Simulation summary

[ωB97M-V/SMD//B3LYP-D4] fourth transition state in the aqueous oxidation of the Si-P bond of SiH2(OH)-PH2 (a cluster model of phosphorus-doped silicon) by peracetic acid, 3 further explicit waters, etchant at 1 mol/L, multistep oxidation; at this point: Si-O forms: Wiberg bond order between the central Si and the leaving P = 0.84, IAO charge on the central Si atom = 0.99 e, IAO charge q(P) of the leaving atom = 1.00 e